Computed values

cubic lanthanum(III) oxide (space group No. 206), Pt interstitial defect by DD-RSH-CAM (remark: the guest may have taken a host atom's site) → d$_{NN}$(Pt–La) at q = -2 2.68 Å